Simulation summary

| Compound | Method | Result |
|---|---|---|
| Pb hopping along Si⁰-Sn(for Si²⁺)-O at a rough Si(001)/SiO2 interface (entry 7: Si-Si 2.40 Å, Si-O-Si 132°) | PET-MAD (a learned potential) | formation energy relative to the atom in crystalline Si 0.913 eV; energy change in the hop -1.54 eV |
| Se in place of Ge in the film of an a-Ti0.50(Si,Ge)0.50-on-Si0.5Ge0.5 contact (site 17 of wide sample 3, coordination 5 Ti + 1 Ge + 3 Si) | r²SCAN (VASP, unrelaxed) | segregation energy from the bulk -2.32 eV; shift of the electron barrier -0.00612 eV |
| O adsorbed on monolayer Mo on W(110) after exposure to 3 L of O2 at 300 K | kinetic Monte Carlo on PET-MAD (a learned potential) | oxygen coverage 0.55 ML |
| In_Si at the a-Hf0.50Si0.50/Si contact (sample 3, plane 2, site 2, neighbours: 1 Hf, 4 Si) | r²SCAN (VASP, relaxed) | segregation energy from the bulk -1.37 eV; shift of the electron barrier 0.273 eV; volume added by the dopant 7.94 Å³ |
| a-Pt0.50Si0.50/Si interface model 1 with In_Si in plane 4 (site 1, 4 Si in the first shell) | a tunnelling model on r²SCAN (VASP, relaxed, k points: 4, spin orbit: False) | log10 of the contact resistivity in Ω cm² -9.14 |
| amorphous Ti0.33(Si,Ge)0.67 contact to Si0.5Ge0.5 with Si replaced by Ga at film site 7 (sample 4, neighbouring atoms 4 Ti, 2 Ge and 2 Si) | a tunnelling model on HSE06 + spin-orbit coupling | log10 of the contact resistivity in Ω cm² -8.67 |
| O adsorbed on monolayer Zn on Os/Re(0001) under +3% strain | PET-MAD (a learned potential) | O adsorption energy at 1/4 ML -3.66 eV; O adsorption energy from 1/4 to 1/2 ML -3.37 eV; O adsorption energy from 1/2 to 1 ML -1.33 eV; upright O vibration at 1/4 ML 349 cm⁻¹ |
| O2 on a monolayer of Cd on Re(0001) at +6% strain, with oxygen at 1/4 ML | PET-MAD (a learned potential) | O2 dissociation barrier 0.00 eV; O2 dissociative adsorption energy -3.20 eV |
| a-Ti0.50Si0.50/Si interface model 6 with Ga_Si in plane 4 (site 1, 4 Si in the first shell) | r²SCAN (VASP, relaxed, k points: 4) | segregation energy from the bulk -0.395 eV; shift of the electron barrier 0.654 eV; volume added by the dopant 2.25 Å³ |
| (10-11) boundary between ruthenium grains with interstitial oxygen impurities in cavities 2 and 3 | PET-MAD (a learned potential) | segregation energy per defect -1.67 eV; boundary energy -3.66 J/m²; excess volume 1.37 Å |
| Σ5 twist (100) grain boundary in Cu with C in hole 1 and its roomy atom taken out and its tight atom taken out | PET-MAD (a learned potential) | segregation energy per defect -0.513 eV; boundary energy 1.24 J/m²; excess volume 0.810 Å |
| a Σ3(111) grain boundary in Ir with C for its roomy atom | r2SCAN | segregation energy per defect -0.936 eV; boundary energy -2.16 J/m²; excess volume 0.836 Å; specific resistance 1.040 fΩ m² |
| a Σ3(111) grain boundary in Co with B in hole 1, in a 9-fold cell | PET-OMATPES (a learned potential) | segregation energy per defect -0.447 eV; boundary energy -0.0227 J/m²; excess volume 0.0373 Å |
| Σ13(320) grain boundary in Cu with C in hole 2 and C for its roomy atom and S for its tight atom, in a 2-fold cell | PET-MAD (a learned potential) | segregation energy per defect -0.477 eV; excess volume 0.887 Å |
| H3Si–Cl bond insertion by CHF | OrbMol (a learned potential, on PBE0 structures) | binding energy of the complex 3.79 kJ/mol; reaction energy -211.88 kJ/mol |
| Σ3(111) grain boundary in Mo, second form, with its tight atom taken out, in a 2-fold cell | PET-MAD (a learned potential) | segregation energy per defect -2.70 eV; boundary energy 2.14 J/m²; excess volume 0.224 Å |
| B diffusion step at the model B Si(001)–SiO2 boundary (pathway Si3+–Si3+–O, entry 68, r(Si–Si) = 2.26 Å, θ(Si–O–Si) = 167°) | HSE06 (VASP, on a learned potential's structure, smearing ev: 0.1) | energy change in the hop -2.45 eV; migration barrier 0 eV |
| O/Na(110) adsorption system | PET-MAD (a learned potential) | O adsorption energy at 1/4 ML -4.13 eV; O adsorption energy from 1/4 to 1/2 ML -4.22 eV; O adsorption energy from 1/2 to 1 ML -4.28 eV; upright O vibration at 1/4 ML 257 cm⁻¹ |
| Sn for Si in plane 5 (site 4, with 4 Si as neighbours) at a contact of amorphous Ti0.33Si0.67 on Si, sample 4 | HSE06 + spin-orbit coupling | segregation energy from the bulk 0.00480 eV; shift of the electron barrier -0.0286 eV |
| Σ17(530) copper grain boundary with sulfur replacing the host atom at the compact site | PET-MAD (a learned potential) | segregation energy per defect -0.949 eV; boundary energy 0.498 J/m²; excess volume 0.597 Å |
| Σ = 3 (112) boundary in tungsten with one S_W per 4× cell at the site of large free volume | PET-MAD (a learned potential) | segregation energy per defect -0.285 eV; excess volume 0.373 Å |
| P for Si in plane 3 (site 1, with 1 Ge and 3 Si as neighbours) at a contact of amorphous Ti0.33(Si,Ge)0.67 on Si0.5Ge0.5, sample 3 | r²SCAN (VASP, relaxed) | segregation energy from the bulk -0.654 eV; shift of the electron barrier -0.765 eV; volume added by the dopant -3.08 Å³ |
| a-Ti0.50Si0.50/Si interface model 26 with In_Si in plane 3 (site 2, 4 Si in the first shell) | a tunnelling model on r²SCAN (VASP, relaxed) | log10 of the contact resistivity in Ω cm² -8.93 |
| Si hopping along Si⁰-Si²⁺-O at a Si(001)/SiO2 interface, model A (entry 3: Si-Si 2.40 Å, Si-O-Si 126°) | r²SCAN (CP2K, on a learned potential's structure) | formation energy relative to the atom in crystalline Si 4.41 eV; migration barrier 0 eV |
| a-Pt0.50Si0.50/Si interface model 3 with Sb_Si in plane 2 (site 4, 4 Si in the first shell) | PET-MAD (a learned potential, unrelaxed) | segregation energy from the bulk -0.469 eV |
| O/Ti(0001) adsorption system | r²SCAN (our DFT code, free layers: 2, layers: 4) | O adsorption energy at 1/4 ML -6.38 eV; O adsorption energy from 1/4 to 1/2 ML -6.06 eV; change in work function at 1/4 ML -0.32 eV; upright O vibration at 1/4 ML 475 cm⁻¹ |
| single tellurium atom migrating along the O–Si⁴⁺–O linkage around site 15 (Si–O–Si angles 140° and 139°) at the model A Si(001)–SiO2 interface subjected to -8.0% strain | PET-MAD (a learned potential) | formation energy relative to the atom in crystalline Si 2.81 eV; migration barrier 1.15 eV |
| Σ7(123) Co GB (form 2) + P_i (site 1) + B_i (site 2) + B_i (site 3) | PET-OMATPES (a learned potential) | segregation energy per defect -1.64 eV; boundary energy -1.87 J/m²; excess volume 0.811 Å |
| a (20-23) grain boundary in Ru with C in hole 3 and S for its roomy atom and its tight atom taken out | r²SCAN (our DFT code, on a learned potential's structure, coarse mesh, grain ang: 14, relaxed ang: 10) | segregation energy per defect -1.52 eV; boundary energy 0.934 J/m² |
| Ge migration along the Si⁰–Si²⁺–O path at a rough Si(001)/SiO2 interface (entry 26, Si–Si bond length 2.38 Å, Si–O–Si bond angle 142°) | PET-MAD (a learned potential) | formation energy relative to the atom in crystalline Si 3.98 eV; energy change in the hop -1.59 eV |
| Sb for Si in plane 3 (site 4, with 4 Si as neighbours) at a contact of amorphous Ti0.62Si0.38 on Si, sample 2 | r²SCAN (VASP, relaxed) | segregation energy from the bulk -0.64 eV; shift of the electron barrier -0.120 eV; volume added by the dopant 6.15 Å³ |
| O/Pt(111) (ε = +2%, 10 L O2 dosed at 450 K) | kinetic Monte Carlo on r²SCAN (VASP) | oxygen coverage 0.12 ML |